{"compound": "ordered Ta₀.₇₅Nb₀.₂₅Ru", "space_group": "I4/mmm, #139", "method": "PBEsol", "average volume per atom [Å3/atom]": 15.5}
{"compound": "V₂GaB", "space_group": "R3m, #160", "method": "r²SCAN", "calculated electronic band gap [eV]": 0.00}
{"compound": "Np₄SO₃", "space_group": "Pm3̄m, #221", "system": "point defect Se_S, 1 of 4 replaced", "method": "r²SCAN", "total spin magnetic moment of the cell [μ_B]": 62.83, "maximum site-projected spin moment [μ_B]": 3.897}
{"compound": "1T-Li₂NiO₂(0001)", "system": "d_slab = 9.9 Å", "method": "r²SCAN", "ionization energy [eV]": 2.90}